DFT results

When an O atom (bonded to 3 Zr at 2.02 to 2.12 Å; 2.7 Å from the defect's centre; 4.3 Å into the amorphous ZrO2 from the interface) at an O vacancy (charge +1; spin moment 1 μB; 5.6 Å into the amorphous ZrO2 from the interface) in a stack of amorphous Al2O3 capped with amorphous ZrO2 is calculated with r2SCAN ΔSCF on HSE06 geometries (remark: atoms' shifts narrowly missed their lab check; one small model of the interface; the mean of any spin-split line; includes a wider rearrangement of the stack), the O 1s core-level shift relative to the same atom in the defect-free structure is 0.15 eV.

When an O atom (neighbours Ga at 1.86 Å (which has 4 O), Ga at 1.95 Å (5 O), In at 2.16 Å (4 O); 3.64 Å from the defect) at interstitial H (charge -1; as H on metal; nearest metals In at 1.7 Å, Zn at 2.7 Å, Zn at 2.9 Å, Ga at 3.3 Å and Ga at 3.8 Å) in amorphous multicomponent oxide with In, Ga and Zn cations in a mole ratio of 2:3:1 is calculated with r2SCAN ΔSCF (remark: not checked against measurements; a learned potential made the glass; usually not the lowest form at this charge; includes a lasting rearrangement of the glass; without the cell's charged background, about 0.2 eV higher per unit of positive charge), the EB(O 1s) − ⟨EB(O 1s, defect-free film)⟩ is 0.33 eV.

When an O atom (bonded to O and 3 Zr of the surface) of adsorbed atomic O on hydroxyl-covered monoclinic ZrO2(-111) with a bridging OH density of 4.5 × 10¹⁴ cm⁻² (coverage = 0.75/nm2) is calculated with HSE06 ΔSCF on r2SCAN+rVV10 geometries (remark: not checked against measurements; a bond of the surface opens; less sure, as electrons probably drifted into a level that the hole pulls down), the O 1s CLS relative to O coordinated to 2 H in an isolated H2O molecule is -2.90 eV.

When an O atom (bonded to 2 Si at 1.64 Å with an angle of 137°; 3.6 Å from the defect's centre; 4.7 Å into the amorphous SiO2 from the other interface) at interstitial C (charge 0; 5.7 Å into the amorphous SiO2 from the interface) in a stack of SiO2 film on (1-100)-oriented 4H-SiC is calculated with r2SCAN ΔSCF on HSE06 geometries (remark: atoms' shifts narrowly missed their lab check; one small model of the interface), the O 1s core-level shift relative to the same atom in the defect-free structure is -0.15 eV.